aqueous-phase scission of the scandium–oxygen bond in Sc(OH)F(H2O)-OSc(OH)2(H2O) (a molecular model for Sc2O3) by HCl, microsolvated by 3 additional H2O, c(preassociated etchant) = 1 mol/L, entering ligand first adds to the metal center
functional: ωB97M-V/SMD//B3LYP-D4
remark: this method missed its lab check; the change with temperature is unreliable; the metal has fewer neighbors than in many solids, so may react far more easily than its film; the metal may hold too few waters; ωB97M-V's barriers on metals are below measured ones; forms with a further bridge, which can be much lower, were left out
Gibbs free energy barrier at 80 °C (largest rise from the reactants or any preceding minimum): 63.1 kJ mol⁻¹
log10 k (Eyring, per bond, k in s⁻¹, 80 °C, 1 M preassociated etchant): 3.5

aqueous cleavage of the Si-O bond of Si(CH3)(OH)2-OSiH3 (a cluster model of a low-k organosilicate) by HF with acetic acid, associative mechanism, 3 additional explicit waters, preformed etchant complex at 1 mol/L
functional: ωB97M-V/SMD//B3LYP-D4
remark: this method missed its lab check; the change with temperature is unreliable
Gibbs free energy barrier at 80 °C (largest rise from the reactants or any preceding minimum): 70.5 kJ mol⁻¹
log10 k (Eyring, per bond, k in s⁻¹, 80 °C, 1 M preassociated etchant): 2.4

Si nitride Si-N bond cleavage by F⁻ (Si(OH)3-N(SiH3)2 cluster, water as solvent), associative pathway, 3 additional explicit waters, etchant concentration 1 mol/L
functional: ωB97M-V/SMD//B3LYP-D4
remark: this method missed its lab check; the change with temperature is unreliable; ωB97M-V's Si-N barriers are far below those from measured etch rates
Gibbs free energy barrier at 80 °C (largest rise from the reactants or any preceding minimum): 93.5 kJ mol⁻¹
base-10 logarithm of the per-bond Eyring rate in s⁻¹ at 80 °C and an etchant concentration of 1 mol L⁻¹: -1.0

aqueous-phase scission of the silicon–nitrogen bond in Si(NH2)3-N(CH3)2 (a molecular model for SiCN) by HF, associative pathway, 3 additional explicit waters, etchant concentration 1 mol/L
functional: ωB97M-V/SMD//B3LYP-D4
remark: this method missed its lab check; the change with temperature is unreliable; ωB97M-V's Si-N barriers are far below those from measured etch rates
Gibbs free energy barrier at 80 °C (largest rise from the reactants or any preceding minimum): 24.4 kJ mol⁻¹
base-10 logarithm of the per-bond Eyring rate in s⁻¹ at 80 °C and an etchant concentration of 1 mol L⁻¹: 9.3